First-principles data

BiGe2SbTe5 (P3m1)
functional: rev-vdW-DF2
calculated Eg: 0.40 eV

TaNbS5 (P2/m)
functional: HSE06@PBE
calculated Eg: 1.26 eV

WMo3S6Se2 (Cm), at 6 GPa
functional: PBE+D3(BJ)
calculated Eg: 0.45 eV

zinc tin nitride (P3m1)
functional: WC
calculated Eg: 0.00 eV

NbV2In (Ama2), (001) biaxial strain, ε = +0.75%
functional: PBE
calculated Eg: 0.00 eV

Pt2NiAg2Cu7 (Pmm2)
functional: PBE
calculated Eg: 0.00 eV

hexagonal yttrium monoaluminate (P6_3/mmc)
functional: PBE0@PBE
calculated Eg: 6.14 eV

BiSb3Te6, free-standing 2D crystal, strained +1.5% along both in-plane axes
functional: HSE06
calculated Eg: 0.98 eV

Hf3N2O3 (Cmcm), uniaxial strain ∥ [001]: +2.25%
functional: r2SCAN
calculated Eg: 3.73 eV

Ti2AgIn (P4mm), uniaxial strain ∥ [100]: -1%
functional: r2SCAN+rVV10
calculated Eg: 0.00 eV

KInTi2O6 (P4/mmm), at 5 GPa
functional: PBEsol
calculated Eg: 0.88 eV

Ga2Al2P3As (Amm2)
functional: HSE06@PBE
calculated Eg: 2.08 eV

Li7Mg (P-6m2), (0001) biaxial strain, ε = +2.4%
functional: PBEsol
calculated Eg: 0.00 eV

Au2WS4 (P-42m)
functional: PBE0@PBE
calculated Eg: 1.97 eV

Ba2OCl2 (Ibam)
functional: PBE0@PBE
calculated Eg: 5.38 eV

gallium(III) antimonide, uniaxial strain ∥ [111]: +1%
functional: PBE0
calculated Eg: 0.88 eV
experiment: unstrained GaSb (zinc blende, F-43m): band gap = 0.73 eV (300 K, direct)